Computed values

CsNa2BiF6 [R3] / HSE06 / heat of formation -2.69 eV/atom
Hf3TaRh2 [P4/mmm] / HSE06 / heat of formation -0.67 eV/atom
Sc₃Sb₂ [R3̄m] / HSE06 / heat of formation -0.77 eV/atom
OsBi₂ [Pnnm] / SevenNet-l3i5 (machine-learned potential) / heat of formation 0.39 eV/atom